ScF3(100) at its fivefold site, reaction Sc* + 3 F* + 2 Ga(NMe2)3(g) → Sc vacancy + ScF(NMe2)2(g) + 2 GaF(NMe2)2(g) at a top Sc atom (originally bonded to 5 F), 1.62 nm² cell by rev-vdW-DF2//r2SCAN+rVV10 (remark: r2SCAN+rVV10 missed its lab check on which materials etch; the vacancy's form may be peculiar to r2SCAN+rVV10) => overall reaction energy per atom removed 6.16 eV
bixbyite-structure In₂O₃(111) fluorinated to 3.4 F per nm², reaction In* + 3 F* + 3 HNMe2(g) → In vacancy + In(NMe2)3(g) + 3 HF(g) at a top In atom (originally bonded to 3 O and 3 F), 1.78 nm² surface cell by HSE06-D3(BJ)//r2SCAN+rVV10 (remark: r2SCAN+rVV10 missed its lab check on which materials etch) => overall reaction energy per atom removed 7.77 eV
fluorinated anatase TiO2(101), with 10.3 F per nm², reaction Ti* + 4 F* + 4 Al(CH3)3(g) → Ti vacancy + Ti(CH3)4(g) + 4 AlF(CH3)2(g) at a top Ti atom (originally bonded to 4 O and 2 F), 1.16 nm² cell by r2SCAN+rVV10 (remark: this method missed its lab check on which materials etch) => overall reaction energy per atom removed 4.33 eV
(110) ZnF₂ with one additional ZnF₂ unit, reaction Zn* + 2 F* + 2 SiCl4(g) → ZnCl2(g) + 2 SiFCl3(g) at the added Zn atom (originally bonded to 5 F), 1.65 nm² surface cell by HSE06-D3(BJ)//r2SCAN+rVV10 (remark: r2SCAN+rVV10 missed its lab check on which materials etch) => overall reaction energy per atom removed -0.16 eV
SnF₄(001), reaction Sn* + 4 F* + Sn(acac)2(g) → Sn vacancy + SnF3(acac)(g) + SnF(acac)(g) at a top Sn atom (originally bonded to 6 F), 1.65 nm² surface cell by r2SCAN+rVV10 (remark: this method missed its lab check on which materials etch) => overall reaction energy per atom removed 3.82 eV
bulk copper [Fm-3m], etch reaction Cu(s) + 2 HCl(g) + 2 NH3(g) → CuCl2(NH3)2(g) + H2(g) by RPBE//r2SCAN+rVV10 (remark: only r2SCAN+rVV10 has a lab check's verdict) => overall reaction energy per atom removed -0.50 eV
fluorinated m-HfO₂(-111), F areal density 18.3 × 10¹⁴ cm⁻², reaction Hf* + 4 F* + 2 CH3COOH(g) → Hf vacancy + HfF2(CH3COO)2(g) + 2 HF(g) at a top Hf atom (originally bonded to already come out onto the surface, 6.3 Å from its site, and has 6 F), reconstructed surface, 1.31 nm² cell by HSE06-D3(BJ)//r2SCAN+rVV10 (remark: r2SCAN+rVV10 missed its lab check on which materials etch; the surface has many rebuilt forms, and lower ones may exist; the surface is metastable, as it has a lower form) => overall reaction energy per atom removed 2.75 eV
bulk solid phase of ZnCl₂ [Pna21], etch reaction ZnCl2(s) + H(Me2amd)(g) → ZnCl(Me2amd)(g) + HCl(g) (Me2amd = N,N'-dimethylacetamidinate) by r2SCAN+rVV10 => overall reaction energy per atom removed 2.09 eV